Computed values

r²SCAN predicts that Ba2PaO3N in Immm has a mean Bader basin volume (Ba) of 25.9 Å³, a mean Bader basin volume (Pa) of 15.5 Å³, a mean Bader basin volume (O) of 16.8 Å³ and a mean Bader basin volume (N) of 15.4 Å³.
HSE predicts that C10H8MnO6 in C2/c, monoclinic has a calculated least direct gap of 3.36 eV.
r²SCAN predicts that Ca2AgAl7 in P-4m2, tetragonal has an absorption of a small sphere in water (400 to 700 nm) of 9.9 μm²/μm³ and an absorption of a small sphere in water (700 to 1350 nm) of 4.8 μm²/μm³.
r2SCAN shifted to the HSE06 gap predicts that RbVO(P2O7) in P21/c has an onset of direct absorption at 1 per μm of 3.54 eV, a calculated onset above band gap of 0.04 eV, an onset of direct absorption at 10 per μm of 3.74 eV, a direct absorption at 589 nm of 0.00 per μm and an efficiency of an ideal solar cell 0.5 μm thick by direct absorption of 1.1 %.
r2SCAN shifted to the HSE06 gap predicts that Sr6Sn2O in P21/c has a refractive index at long wavelengths of 3.80, an electronic permittivity of 14.4, a refractive index at 589 nm of 3.81, a birefringence at long wavelengths of 0.030, a birefringence at 589 nm of 0.198 and an onset of direct absorption at 1 per μm of 0.72 eV.
r2SCAN+rVV10 predicts that Ba2CaSnTe4 in P2/m, monoclinic has an electron density of states mass of 0.81 m_e, an effective density of conduction states at 300 K of 1.8e+19 per cm³, a distance to the next conduction band of 0.01 eV, a hole mass of 0.95 m_e, a hole density of states mass of 1.2 m_e and an effective density of valence states at 300 K of 3.2e+19 per cm³.
r2SCAN+rVV10 predicts that Ag2TeSeS2 in Cc, monoclinic has a mean Bader charge (Ag) of 0.42 e, a mean Bader charge (Te) of 1.06 e, a mean Bader charge (Se) of -0.52 e and a mean Bader charge (S) of -0.69 e.
r²SCAN predicts that MnRhSi in Pnma, orthorhombic has a net magnetic moment of 1.28 μB/atom.
r2SCAN+U gives Na2FeIrO6 in Cm, monoclinic an elastic constant (C44) of 44.7 GPa, an elastic constant (C55) of 84.7 GPa, an elastic constant (C66) of 58.1 GPa, an elastic constant (C15) of 4.2 GPa, an elastic constant (C25) of -18.0 GPa and an elastic constant (C35) of -13.1 GPa.
r²SCAN predicts that Rb4CaU3O12 in Im-3m, cubic has a volume of 16.3 Å³/atom.
r²SCAN predicts that Hf6Sn2P in P-62m, hexagonal has a reflectance (450 nm) of 46 %, a reflectance (550 nm) of 60 %, a reflectance (633 nm) of 53 % and a reflectance (650 nm) of 54 %.
r²SCAN predicts that NiRh3Ge in Cmcm, orthorhombic has a states at the Fermi level of 0.61 per eV per atom.